According to rev-vdW-DF2, PtSSe/PtS₂ heterobilayer (top/bottom) in AbC/BaC stacking, upper layer Se-Pt-S bottom to top (stacking listed bottom to top, anions in uppercase, layers strained to a common in-plane lattice constant) (remark: not checked against measurements; sensitive to the choice of valence shells) has an energy relative to AbC AcB stacking of 14.27 meV per unit cell and an interlayer spacing between the facing atomic planes of 2.896 Å.

At the r2SCAN+rVV10 level, a ZrSSe monolayer (Se-Zr-S from the bottom) on ZrS₂, the upper layer displaced by 5/12 of the long diagonal of the cell relative to AbC CbA stacking (sites lettered from the bottom, anions upper-case, strained to a shared lattice, AbC AcB at 1/3) (remark: not checked against measurements) shows an energy relative to AbC AcB stacking of 7.22 meV per unit cell, an interlayer spacing between the facing atomic planes of 3.168 Å and an electrostatic potential step (vacuum above minus below) of 86.5 mV.

According to r2SCAN+rVV10, the HfSSe/ZrS₂ heterobilayer (HfSSe on top, ordered S-Hf-Se from the bottom) at the midpoint between the AbC AcB and AbC BaC stackings (stacking listed bottom to top, anions in uppercase, layers strained to a common in-plane lattice constant) (remark: not checked against measurements) has an energy relative to AbC AcB stacking of 12.67 meV per unit cell, an interlayer spacing between the facing atomic planes of 3.161 Å and an electrostatic potential step (vacuum above minus below) of -26.6 mV.

At the optB86b-vdW level, the PtSSe/HfS₂ heterobilayer (PtSSe on top, ordered S-Pt-Se from the bottom) at the midpoint between the AbC AcB and AbC BaC stackings (stacking listed bottom to top, anions in uppercase, layers strained to a common in-plane lattice constant) (remark: not checked against measurements; sensitive to the choice of valence shells) shows an energy relative to AbC AcB stacking of 19.17 meV per unit cell and an interlayer spacing between the facing atomic planes of 3.049 Å.

According to r2SCAN+rVV10, an antiparallel bilayer of MgCl2 on ZrS2 with its upper layer shifted 7/12 of the cell's long diagonal from AbC CbA stacking (sites lettered from the bottom, anions in capitals, strained to a common lattice, AbC AcB is at 1/3) (remark: not checked against measurements) has an energy relative to AbC AcB stacking of 11.94 meV per unit cell, an interlayer spacing between the facing atomic planes of 3.185 Å and an electrostatic potential step (vacuum above minus below) of 77.1 mV.

At the LDA level, a bilayer of ZrSSe (Se-Zr-S from the bottom) on HfSe2 in AbC CbA stacking (sites lettered from the bottom, anions in capitals, strained to a common lattice) (remark: not checked against measurements; rough, as the gap is nearly or fully closed) shows an energy relative to AbC AcB stacking of 62.04 meV per unit cell, an interlayer spacing between the facing atomic planes of 3.487 Å and an electrostatic potential step (vacuum above minus below) of 32.6 mV.

According to r2SCAN+rVV10, an antiparallel bilayer of CdI2-type ZnCl2 on HfS2 in AbC CbA stacking (stacking listed bottom to top, anions in uppercase, layers strained to a common in-plane lattice constant) (remark: not checked against measurements) has an energy relative to AbC AcB stacking of 58.67 meV per unit cell, an interlayer spacing between the facing atomic planes of 3.637 Å and an electrostatic potential step (vacuum above minus below) of 77.8 mV.

At the r2SCAN+rVV10 level, a bilayer of BiTeCl (Cl-Bi-Te from the bottom) on BiTeCl (Te-Bi-Cl from the bottom) with its upper layer shifted 1/6 of the cell's long diagonal from AbC CbA stacking (sites lettered from the bottom, anions in capitals, AbC AcB is at 1/3) (remark: not checked against measurements) shows an energy relative to AbC AcB stacking of 66.27 meV per unit cell, an interlayer spacing between the facing atomic planes of 3.284 Å and an electrostatic potential step (vacuum above minus below) of -7.4 mV.

According to r2SCAN+rVV10, SnSSe/ZrSe₂ heterobilayer (top/bottom) in AbC/BaC stacking, upper layer Se-Sn-S bottom to top (stacking listed bottom to top, anions in uppercase, layers strained to a common in-plane lattice constant) (remark: not checked against measurements) has an energy relative to AbC AcB stacking of 15.02 meV per unit cell, an interlayer spacing between the facing atomic planes of 3.214 Å, an electrostatic potential step (vacuum above minus below) of -335.4 mV, an interlayer shear mode of rigid layers of 12.2 cm-1, an interlayer breathing mode of rigid layers of 29.7 cm-1 and an electron transfer from the lower layer to the upper of 1.27 ×10¹² cm⁻².

According to r2SCAN+rVV10, a bilayer of PtSSe (S-Pt-Se from the bottom) in AbC BaC stacking (sites lettered from the bottom, anions in capitals) (remark: not checked against measurements) has an energy relative to AbC AcB stacking of -9.18 meV per unit cell, an electrostatic potential step (vacuum above minus below) of 1159.8 mV and an electron transfer from the lower layer to the upper of 9.88 ×10¹² cm⁻².

According to r2SCAN+rVV10, monolayer SnSSe on monolayer ZrS₂, S-Sn-Se from the bottom, in AbC CbA stacking (stacking listed bottom to top, anions in uppercase, layers strained to a common in-plane lattice constant) (remark: not checked against measurements) has an energy relative to AbC AcB stacking of 74.19 meV per unit cell, an interlayer spacing between the facing atomic planes of 3.658 Å and an electrostatic potential step (vacuum above minus below) of 380.7 mV.

At the optB86b-vdW level, monolayer ZrSSe on monolayer PtSe₂, S-Zr-Se from the bottom, in AbC CbA stacking (stacking listed bottom to top, anions in uppercase, layers strained to a common in-plane lattice constant) (remark: not checked against measurements; sensitive to the choice of valence shells) shows an energy relative to AbC AcB stacking of 59.94 meV per unit cell and an interlayer spacing between the facing atomic planes of 3.532 Å.